Zr2CoNi6 [No. 12] by r²SCAN -> ω_p 3.24 eV, v_F,rms 2.51 ×10⁵ m/s, resistivity–mean free path product (ρλ) 13.0 ×10⁻¹⁶ Ω m², ħω_p,min 2.96 eV, largest principal value of ω_p 3.62 eV, best-axis ρλ 10.7 ×10⁻¹⁶ Ω m²
SrLaTi2O6 [No. 121] by r²SCAN+U -> CIELAB lightness 37, colour parameter a* -2, colour coordinate b* -7, C* value in CIELAB color space 8
Y14ScMg [Amm2] by r²SCAN -> volume 32.4 Å3/atom
Cs3Re2NCl10 [No. 139] by r²SCAN+rVV10 -> in-plane electron effective mass m*_ab 9.9 mₑ, electron effective mass along [001] 2.5 mₑ
Cu3MoS4 [No. 215] by r²SCAN -> optical dielectric constant (real part, 633 nm) 7.9, imaginary permittivity ε″ at 633 nm 3.6
SrFeF5 [No. 15] by r²SCAN+U -> stiffness coefficient c44 35.2 GPa, stiffness coefficient c55 48.7 GPa, stiffness coefficient c66 15.5 GPa, stiffness coefficient c15 50.7 GPa, stiffness coefficient c25 -17.6 GPa, stiffness coefficient c35 -22.5 GPa
Rb2V3F8 [No. 12] by r²SCAN+U -> volume 17.2 Å3/atom
LiNbO3-type MgTiO3 [R3c] by r²SCAN -> average Bader charge of Mg 1.76 e, average Bader charge of Ti 2.32 e, average Bader charge of O -1.36 e
Li2ZnSn2 [No. 141] by r²SCAN -> number of electrons in occupied 3d states per Zn atom 10, Zn 3d-band center vs. E_F (occupied states) -8.27 eV, number of electrons in occupied 5s states per Sn atom 1.5, Sn 5s-band center vs. E_F (occupied states) -8.06 eV, number of electrons in occupied 5p states per Sn atom 3.4, Sn 5p-band center vs. E_F (occupied states) -3.24 eV
Ti3Rh2Au [No. 123] by r²SCAN -> volume-specific absorption cross-section σ_abs/V of a small sphere in H₂O (400–700 nm) 14 μm²/μm³, volume-specific absorption cross-section σ_abs/V of a small sphere in H₂O (700–1350 nm) 4.7 μm²/μm³
CsCoC4O4 [No. 82] by r²SCAN -> magnitude of C_Q(O) 0.122 MHz, highest NQR transition frequency for O 0.036 MHz
Ba3Pd2O7 [No. 139] by r²SCAN -> mean Bader atomic volume of barium 22.3 Å3, mean Bader atomic volume of palladium 10.8 Å3, mean Bader atomic volume of oxygen 12.4 Å3
Pr2CoTiO6 [No. 14] by r²SCAN+U -> m_e* 4.50 mₑ
Hg3SbBr3 [Pm] by r²SCAN+rVV10 shifted to the HSE06 gap -> calculated absorption onset relative to the band gap 0.01 eV, photon energy at which the direct absorption coefficient reaches 10 μm⁻¹ 1.77 eV, direct optical absorption coefficient α at λ = 589 nm 15 per μm, ideal solar cell efficiency for a 0.5 μm thick absorber with direct absorption only 32.6 %
HfFe4P12 [No. 204] by r²SCAN -> E_f -0.43 eV per atom
Sr2LaMn3O9 [C2/c] by r²SCAN+U -> E_f -2.71 eV per atom